Crystal  Symmetry  Method  Result
Hf2Nb2Rh  I4/mmm  r2SCAN  ε2^inter(3 eV) 16; ε2^inter(5 eV) 13
Pt4RhTi  C2/m  r2SCAN  ε2^inter(3 eV) 20; ε2^inter(5 eV) 6.3
Rh4ZnGe2  P4/mmm  r2SCAN  ε2^inter(3 eV) 11; ε2^inter(5 eV) 6.1
SrAl8  I4/mmm  r2SCAN  ε2^inter(0.5 eV) 163; ε2^inter(0.75 eV) 96; ε2^inter(1 eV) 74; ε2^inter(1.25 eV) 56; ε2^inter(1.5 eV) 49; ε2^inter(2 eV) 34
MgRh4  I4/m  r2SCAN  ε2^inter(3 eV) 16; ε2^inter(5 eV) 5.3
As2GeZn  R3m  r2SCAN  ε2^inter(0.5 eV) 9.0; ε2^inter(0.75 eV) 6.4; ε2^inter(1 eV) 7.8; ε2^inter(1.25 eV) 7.0; ε2^inter(1.5 eV) 7.9; ε2^inter(2 eV) 5.2
Mg8ZnGa2  Immm  r2SCAN  ε2^inter(0.5 eV) 67; ε2^inter(0.75 eV) 46; ε2^inter(1 eV) 44; ε2^inter(1.25 eV) 42; ε2^inter(1.5 eV) 59; ε2^inter(2 eV) 37
Ga4La3Y  P4/mmm  r2SCAN  ε2^inter(3 eV) 10; ε2^inter(5 eV) 5.5
MgPd2Pt  Fm-3m  r2SCAN  ε2^inter(0.5 eV) 104; ε2^inter(0.75 eV) 54; ε2^inter(1 eV) 37; ε2^inter(1.25 eV) 22; ε2^inter(1.5 eV) 19; ε2^inter(2 eV) 24
CaCu4O8Sr2  Cmmm  r2SCAN  ε2^inter(3 eV) 2.9; ε2^inter(5 eV) 1.5
CaRh2Zn9  I41/amd  r2SCAN  ε2^inter(0.5 eV) 137; ε2^inter(0.75 eV) 81; ε2^inter(1 eV) 47; ε2^inter(1.25 eV) 28; ε2^inter(1.5 eV) 23; ε2^inter(2 eV) 16
BaAg2InTe4  I-42m  r2SCAN+rVV10  ε2^inter(0.5 eV) 6.7; ε2^inter(0.75 eV) 3.0; ε2^inter(1 eV) 1.7; ε2^inter(1.25 eV) 1.5; ε2^inter(1.5 eV) 1.8; ε2^inter(2 eV) 4.9
In12ScSr3  P4/mmm  r2SCAN  ε2^inter(3 eV) 7.7; ε2^inter(5 eV) 4.3
AgBa2Ga4Pd3  P-4m2  r2SCAN  ε2^inter(3 eV) 5.5; ε2^inter(5 eV) 4.6
LaScZn2Ga2  P-3m1  r2SCAN  ε2^inter(0.5 eV) 38; ε2^inter(0.75 eV) 25; ε2^inter(1 eV) 25; ε2^inter(1.25 eV) 19; ε2^inter(1.5 eV) 17; ε2^inter(2 eV) 21
Au2Ca8Rh  C2/m  r2SCAN  ε2^inter(3 eV) 3.4; ε2^inter(5 eV) 3.3
Hf4S  P2/c  r2SCAN  ε2^inter(0.5 eV) 26; ε2^inter(0.75 eV) 28; ε2^inter(1 eV) 25; ε2^inter(1.25 eV) 25; ε2^inter(1.5 eV) 27; ε2^inter(2 eV) 23
Fe4P2Sc  P4_2/mnm  r2SCAN  ε2^inter(0.5 eV) 58; ε2^inter(0.75 eV) 49; ε2^inter(1 eV) 37; ε2^inter(1.25 eV) 31; ε2^inter(1.5 eV) 25; ε2^inter(2 eV) 16
InSe4Sn2  I-42d  r2SCAN+rVV10  ε2^inter(3 eV) 8.9; ε2^inter(5 eV) 8.9
Ge4La2Rh3Ta  P-4m2  r2SCAN  ε2^inter(0.5 eV) 46; ε2^inter(0.75 eV) 33; ε2^inter(1 eV) 27; ε2^inter(1.25 eV) 28; ε2^inter(1.5 eV) 25; ε2^inter(2 eV) 15
Ge6V6Zr  P6/mmm  r2SCAN  ε2^inter(0.5 eV) 54; ε2^inter(0.75 eV) 54; ε2^inter(1 eV) 38; ε2^inter(1.25 eV) 33; ε2^inter(1.5 eV) 28; ε2^inter(2 eV) 19
CaY2O2  I4/mmm  r2SCAN+rVV10  ε2^inter(3 eV) 0.76; ε2^inter(5 eV) 3.4
Ga4SnZn4  C2/m  r2SCAN  ε2^inter(0.5 eV) 156; ε2^inter(0.75 eV) 82; ε2^inter(1 eV) 57; ε2^inter(1.25 eV) 49; ε2^inter(1.5 eV) 43; ε2^inter(2 eV) 27
TaNiSe3  Ama2  r2SCAN+rVV10  ε2^inter(0.5 eV) 24; ε2^inter(0.75 eV) 21; ε2^inter(1 eV) 14; ε2^inter(1.25 eV) 11; ε2^inter(1.5 eV) 8.3; ε2^inter(2 eV) 11